Computed values

When the reaction Ge (adatom) + Ga (top layer) → Ge (top layer) + Ga (adatom) (incorporation of an adatom) on clean GaN(11-20) surface (1.14 nm² surface cell) is calculated with RPBE//r2SCAN+rVV10 (remark: not checked against measurements), the incorporation energy (negative if favorable) is -0.52 eV. When one impact of a neutral 25 eV Ar atom on pristine W(110) (incidence along the surface normal, impact parameters of 1.57 Å and 1.69 Å with respect to two first-layer W atoms, surface temperature 0 K, depth counted downward from the top host atom) is calculated with r2SCAN molecular dynamics (remark: one trajectory, not a mean), the projectile depth at 1.2 fs is -3.97 Å, the projectile depth at 7.1 fs is -3.32 Å, the projectile depth at 13 fs is -2.67 Å, the projectile depth at 19.1 fs is -2.02 Å, the projectile depth at 25.4 fs is -1.38 Å and the projectile depth at 33 fs is -0.75 Å. When an O vacancy near the interface of amorphous ZrO2 on amorphous Al2O3 (0.1 Å into the amorphous Al2O3 from interface 1, at a site bonded to 1 Al + 2 Zr) is calculated with DFT-HSE06 (remark: one site in one model; the glass itself may hold the carrier; the defect moves or rebonds away from this site; this method missed its lab check; includes rebonding), the 1D configuration coordinate offset ΔQ, charge states +1/-1 is 10.7 amu^½ Å. We ran rev-vdW-DF2 on surface decomposition of SiH3F* to SiH2F* + H* on the Si termination of tetragonal-phase MoSi2(112) (remark: not checked against measurements) and found that its reaction energy for separately adsorbed reactants and products is -1.02 eV. When the reaction SiH2F2* → SiH2F* + F* on Mo(110) is calculated with harmonic transition-state theory on r2SCAN+rVV10//rev-vdW-DF2 (remark: the same calculation in rev-vdW-DF2 missed its lab check on barriers; it probably has a faster way to split), the decadic logarithm of the forward rate coefficient in s⁻¹ at 200 °C is 7.1, the decadic logarithm of the forward rate coefficient in s⁻¹ at 300 °C is 8.1, the decadic logarithm of the forward rate coefficient in s⁻¹ at 400 °C is 8.8, the log₁₀(k_−1/s⁻¹), reverse step, per site with θ = 1 for each reacting adsorbate, T = 300 °C is 6.8 and the log10 γ at 300 °C, γ = reaction probability per gas-surface collision is 0.0. We ran LAK on r2SCAN geometries on a Zn atom (bonded to 4 O; 3.54 Å from the defect) at interstitial H (charge +1; as a hydroxyl; nearest metals Zn at 2.3 Å, Ga at 2.4 Å, Ga at 2.8 Å, Zn at 3.0 Å and Zn at 3.1 Å) in amorphous Ga-Zn-O with Ga:Zn = 1:2 (remark: such values missed their lab check; a learned potential made the glass; includes a lasting rearrangement of the glass) and found that its electric quadrupole interaction constant C_Q(⁶⁷Zn) is -4.9 MHz. When a substrate-free ultrathin film of anatase-type TiO2 (parent space group I41/amd, (101) orientation, 4 cation layers) (2×1 in-plane cell, uptake of 1 H2O per face per 39 Å²) is calculated with one-shot HSE06 on r2SCAN+rVV10 orbitals and geometries (remark: not checked against measurements; sensitive to the arrangement of H; the k-mesh can miss a band edge), the VBM depth below the mean vacuum level of the two faces is 7.83 eV. When Rh(211): cyclo[CCH2CH2CHCHCH2CH2CH]* → cyclo[CCH2CH2CHCHCHCH2CH]* + H* is calculated with rev-vdW-DF2 (remark: not checked against measurements), the reaction energy for separately adsorbed reactants and products is -0.31 eV.